Calculated properties

| Crystal | Space group | Functional | Remark | net magnetization [μB per atom] |
|---|---|---|---|---|
| tetragonal Nd2 Se4 Sr1 | I-42d | r²SCAN+rVV10 | 4f moments left out | 0.00 |
| triclinic Bi7 La1 O48 V8 Zn16 | P1 | r2SCAN | - | 0.00 |
| triclinic Ca8 Cd1 Co7 La8 Nb8 O48 | P1 | r²SCAN+U | - | 0.04 |
| LiErO2 | P21/c | r2SCAN | 4f moments left out | 0.00 |
| monoclinic N1 O16 P3 Sb4 | Cm | vdW-DF-cx | - | 0.00 |
| monoclinic Ag4 K2 S3 | C2/m | r2SCAN | - | 0.00 |
| orthorhombic Rh5 Sn3 | Pbam | r2SCAN | - | 0.00 |
| rhombohedral Ba2 Pd17 | R-3m | r2SCAN | - | 0.00 |